Simulation summary

When the dissociative (e,2e) ionization of gas-phase C<sub>5</sub>F<sub>10</sub>O to CF<sub>3</sub>⁺ and neutral (CF<sub>3</sub>)<sub>2</sub>CFCO (parent molecule: perfluoro(3-methyl-2-butanone)) is calculated with PBE0-D3(BJ)//ωB97X-D3(BJ), the thermodynamic energy threshold E<sub>thr</sub> at 0 K is 12.35 eV.
When WO⁻ formation through loss of neutral OH in DEA to gaseous WO(OH) is calculated with ωB97M-V//ωB97X-D3(BJ) (remark: not checked against measurements), the thermodynamic energy threshold E<sub>thr</sub> at 0 K is 3.78 eV.
We ran ωB97M-V//ωB97X-D3(BJ) on the gas-phase dissociative ionization e⁻ + SeH(OMe) → SeH⁺ + OCH3 + 2 e⁻ (remark: not checked against measurements) and found that its thermodynamic energy threshold E<sub>thr</sub> at 0 K is 11.84 eV.
When the gas-phase dissociative electron attachment e⁻ + AlMe(NH2)2 → AlMe(NH2) + NH2⁻ is calculated with r2SCAN-D4//ωB97X-D3(BJ) (remark: not checked against measurements), the thermodynamic energy threshold E<sub>thr</sub> at 0 K is 3.82 eV.
We ran B2GP-PLYP-D3(BJ)//ωB97X-D3(BJ) on the gas-phase dissociative electron attachment e⁻ + Si(OH)(OtBu)2 → Si(OH)(OtBu) + OtBu⁻ (remark: not checked against measurements) and found that its thermodynamic energy threshold E<sub>thr</sub> at 0 K is 1.18 eV.
We ran B2GP-PLYP-D3(BJ)//ωB97X-D3(BJ) on the gas-phase dissociative ionization e⁻ + 2-C4F8 → CF3CFCFCF2 + F⁺ + 2 e⁻ (parent molecule: (E)-octafluoro-2-butene) (remark: this method's mean absolute error is over its lab check's limit) and found that its thermodynamic energy threshold E<sub>thr</sub> at 0 K is 22.18 eV.
We ran ωB97M-V//ωB97X-D3(BJ) on NiPr<sub>2</sub>⁻ formation through loss of neutral Si<sub>2</sub>H<sub>5</sub> in DEA to gaseous Si<sub>2</sub>H<sub>5</sub>(NiPr<sub>2</sub>) (parent molecule: (diisopropylamino)disilane) (remark: not checked against measurements) and found that its thermodynamic energy threshold E<sub>thr</sub> at 0 K is 2.94 eV.
When the gas-phase dissociative ionization e⁻ + Ti(OH) → Ti + OH⁺ + 2 e⁻ is calculated with r2SCAN-D4//ωB97X-D3(BJ) (remark: not checked against measurements; a ground state's spin is unsure), the thermodynamic energy threshold E<sub>thr</sub> at 0 K is 18.13 eV.